Simulation summary

alpha-magnesium orthogermanate; r2SCAN; upper limit of the phonon spectrum: 869 cm-1; ωLO,max at Γ: 869 cm-1; average phonon frequency ⟨ω⟩: 408 cm-1; Debye temperature ΘD based on the mean phonon frequency ⟨ω⟩: 782 K; widest phononic band gap: 82 cm-1; vibrational zero-point energy: 75.8 meV per atom
BiMgO3 (Pnma, no. 62); r2SCAN (remark: has imaginary modes; may be too low, without LO-TO splitting); upper limit of the phonon spectrum: 542 cm-1
YZrO3 (C2); r2SCAN; upper limit of the phonon spectrum: 631 cm-1; ωLO,max at Γ: 631 cm-1; average phonon frequency ⟨ω⟩: 324 cm-1; Debye temperature ΘD based on the mean phonon frequency ⟨ω⟩: 622 K; widest phononic band gap: 0 cm-1; vibrational zero-point energy: 60.3 meV per atom
TmBi2O4I (P4/mmm, no. 123); r2SCAN; upper limit of the phonon spectrum: 578 cm-1; average phonon frequency ⟨ω⟩: 247 cm-1; Debye temperature ΘD based on the mean phonon frequency ⟨ω⟩: 473 K; widest phononic band gap: 0 cm-1; vibrational zero-point energy: 45.9 meV per atom; specific heat at constant volume at 298 K: 0.221 J g⁻¹ K⁻¹
HgCd(SCN)4 (I-4); r2SCAN; upper limit of the phonon spectrum: 2212 cm-1; ωLO,max at Γ: 2204 cm-1; average phonon frequency ⟨ω⟩: 448 cm-1; Debye temperature ΘD based on the mean phonon frequency ⟨ω⟩: 860 K; widest phononic band gap: 1347 cm-1; vibrational zero-point energy: 83.4 meV per atom
La3AgO6 (P2/m, no. 10); r2SCAN; upper limit of the phonon spectrum: 636 cm-1; ωLO,max at Γ: 636 cm-1
RbSr(BH4)3 (Pna21); r2SCAN; upper limit of the phonon spectrum: 2480 cm-1; ωLO,max at Γ: 2480 cm-1
Ge(TeO3)2 (P2_1/c, no. 14); r2SCAN; upper limit of the phonon spectrum: 800 cm-1; ωLO,max at Γ: 798 cm-1; average phonon frequency ⟨ω⟩: 383 cm-1; Debye temperature ΘD based on the mean phonon frequency ⟨ω⟩: 734 K; widest phononic band gap: 52 cm-1; vibrational zero-point energy: 71.1 meV per atom
PtSnS4 (P2/m, no. 10); r2SCAN+rVV10; upper limit of the phonon spectrum: 351 cm-1; ωLO,max at Γ: 346 cm-1; average phonon frequency ⟨ω⟩: 236 cm-1; Debye temperature ΘD based on the mean phonon frequency ⟨ω⟩: 452 K; widest phononic band gap: 29 cm-1; vibrational zero-point energy: 43.8 meV per atom
LiOsF6 (R-3, no. 148); r2SCAN; upper limit of the phonon spectrum: 696 cm-1; ωLO,max at Γ: 695 cm-1; average phonon frequency ⟨ω⟩: 313 cm-1; Debye temperature ΘD based on the mean phonon frequency ⟨ω⟩: 600 K; widest phononic band gap: 197 cm-1; vibrational zero-point energy: 58.2 meV per atom
Ag3Mg4F12 (Im-3, no. 204); r2SCAN (remark: may be too low, without LO-TO splitting); upper limit of the phonon spectrum: 513 cm-1
ZnIn2Te2Se2 (P1, no. 1); r2SCAN+rVV10; upper limit of the phonon spectrum: 225 cm-1; ωLO,max at Γ: 225 cm-1; average phonon frequency ⟨ω⟩: 126 cm-1; Debye temperature ΘD based on the mean phonon frequency ⟨ω⟩: 241 K; widest phononic band gap: 14 cm-1; vibrational zero-point energy: 23.4 meV per atom
FrYbCl3 (Pm-3m, no. 221); r2SCAN+rVV10; upper limit of the phonon spectrum: 281 cm-1; ωLO,max at Γ: 267 cm-1; average phonon frequency ⟨ω⟩: 109 cm-1; Debye temperature ΘD based on the mean phonon frequency ⟨ω⟩: 209 K; widest phononic band gap: 108 cm-1; vibrational zero-point energy: 20.2 meV per atom
Ca2SnS4 (Cmmm, no. 65); r2SCAN+rVV10; upper limit of the phonon spectrum: 355 cm-1; ωLO,max at Γ: 355 cm-1; average phonon frequency ⟨ω⟩: 204 cm-1; Debye temperature ΘD based on the mean phonon frequency ⟨ω⟩: 392 K; widest phononic band gap: 0 cm-1; vibrational zero-point energy: 38.0 meV per atom
Ba4NiSbO8 (Cmmm, no. 65); r2SCAN+U; upper limit of the phonon spectrum: 668 cm-1; average phonon frequency ⟨ω⟩: 272 cm-1; Debye temperature ΘD based on the mean phonon frequency ⟨ω⟩: 521 K; widest phononic band gap: 0 cm-1; vibrational zero-point energy: 50.5 meV per atom; specific heat at constant volume at 298 K: 0.344 J g⁻¹ K⁻¹
Zn3GaAlSe6 (R3, no. 146); r2SCAN; upper limit of the phonon spectrum: 366 cm-1; ωLO,max at Γ: 363 cm-1; average phonon frequency ⟨ω⟩: 167 cm-1; Debye temperature ΘD based on the mean phonon frequency ⟨ω⟩: 321 K; widest phononic band gap: 73 cm-1; vibrational zero-point energy: 31.1 meV per atom
Na2Ge3P3 (C2/m, no. 12); r2SCAN; upper limit of the phonon spectrum: 392 cm-1; ωLO,max at Γ: 392 cm-1; average phonon frequency ⟨ω⟩: 202 cm-1; Debye temperature ΘD based on the mean phonon frequency ⟨ω⟩: 387 K; widest phononic band gap: 50 cm-1; vibrational zero-point energy: 37.6 meV per atom
Al2CS (P-4m2); r2SCAN; upper limit of the phonon spectrum: 809 cm-1; ωLO,max at Γ: 809 cm-1; average phonon frequency ⟨ω⟩: 400 cm-1; Debye temperature ΘD based on the mean phonon frequency ⟨ω⟩: 767 K; widest phononic band gap: 81 cm-1; vibrational zero-point energy: 74.4 meV per atom
sarcopside Fe3(PO4)2 (P21/c); r2SCAN+U; upper limit of the phonon spectrum: 1139 cm-1; ωLO,max at Γ: 1138 cm-1; average phonon frequency ⟨ω⟩: 456 cm-1; Debye temperature ΘD based on the mean phonon frequency ⟨ω⟩: 874 K; widest phononic band gap: 267 cm-1; vibrational zero-point energy: 84.8 meV per atom
BaSrMnSe3 (Pnma, no. 62); r2SCAN+rVV10; upper limit of the phonon spectrum: 236 cm-1; average phonon frequency ⟨ω⟩: 123 cm-1; Debye temperature ΘD based on the mean phonon frequency ⟨ω⟩: 236 K; widest phononic band gap: 9 cm-1; vibrational zero-point energy: 22.9 meV per atom; specific heat at constant volume at 298 K: 0.280 J g⁻¹ K⁻¹
Rb2FeF5 (Pnma); r2SCAN+U; upper limit of the phonon spectrum: 564 cm-1; ωLO,max at Γ: 564 cm-1; average phonon frequency ⟨ω⟩: 218 cm-1; Debye temperature ΘD based on the mean phonon frequency ⟨ω⟩: 417 K; widest phononic band gap: 59 cm-1; vibrational zero-point energy: 40.5 meV per atom
LiMnFeF6 (P321, no. 150); r2SCAN+U; upper limit of the phonon spectrum: 577 cm-1; ωLO,max at Γ: 577 cm-1; average phonon frequency ⟨ω⟩: 279 cm-1; Debye temperature ΘD based on the mean phonon frequency ⟨ω⟩: 535 K; widest phononic band gap: 0 cm-1; vibrational zero-point energy: 51.8 meV per atom
CaCoP4O12 (C2/c, no. 15); r2SCAN+U; upper limit of the phonon spectrum: 1358 cm-1; ωLO,max at Γ: 1344 cm-1; average phonon frequency ⟨ω⟩: 518 cm-1; Debye temperature ΘD based on the mean phonon frequency ⟨ω⟩: 993 K; widest phononic band gap: 102 cm-1; vibrational zero-point energy: 96.3 meV per atom
Tl2CdGeTe4 (I-42m); r2SCAN+rVV10; upper limit of the phonon spectrum: 225 cm-1; ωLO,max at Γ: 225 cm-1; average phonon frequency ⟨ω⟩: 88 cm-1; Debye temperature ΘD based on the mean phonon frequency ⟨ω⟩: 169 K; widest phononic band gap: 48 cm-1; vibrational zero-point energy: 16.4 meV per atom
MgRuO4 (Pnc2, no. 30); r2SCAN (remark: may be too low, without LO-TO splitting); upper limit of the phonon spectrum: 758 cm-1
SrRuOsO6 (P312, no. 149); r2SCAN; upper limit of the phonon spectrum: 655 cm-1; average phonon frequency ⟨ω⟩: 355 cm-1; Debye temperature ΘD based on the mean phonon frequency ⟨ω⟩: 682 K; widest phononic band gap: 104 cm-1; vibrational zero-point energy: 66.1 meV per atom; specific heat at constant volume at 298 K: 0.360 J g⁻¹ K⁻¹
SrBe(OH)4 (I4_1/acd, no. 142); r2SCAN (remark: has imaginary modes); upper limit of the phonon spectrum: 3838 cm-1
CuScSe2 (C2/m, no. 12); r2SCAN; upper limit of the phonon spectrum: 296 cm-1; ωLO,max at Γ: 293 cm-1; average phonon frequency ⟨ω⟩: 152 cm-1; Debye temperature ΘD based on the mean phonon frequency ⟨ω⟩: 292 K; widest phononic band gap: 0 cm-1; vibrational zero-point energy: 28.3 meV per atom
iron(II) sulfide (Cmme, no. 67); r2SCAN+rVV10 (remark: may be too low, without LO-TO splitting); upper limit of the phonon spectrum: 355 cm-1
CsNa2Be6(BO3)5 (C2, no. 5); r2SCAN; upper limit of the phonon spectrum: 1479 cm-1; ωLO,max at Γ: 1479 cm-1; average phonon frequency ⟨ω⟩: 597 cm-1; Debye temperature ΘD based on the mean phonon frequency ⟨ω⟩: 1146 K; widest phononic band gap: 128 cm-1; vibrational zero-point energy: 111.1 meV per atom
KH2PO2 (C2/c); r2SCAN; upper limit of the phonon spectrum: 2376 cm-1; ωLO,max at Γ: 2376 cm-1; average phonon frequency ⟨ω⟩: 695 cm-1; Debye temperature ΘD based on the mean phonon frequency ⟨ω⟩: 1333 K; widest phononic band gap: 1092 cm-1; vibrational zero-point energy: 129.2 meV per atom
Cu2NiF5 (Cmcm, no. 63); r2SCAN+U (remark: may be too low, without LO-TO splitting); upper limit of the phonon spectrum: 505 cm-1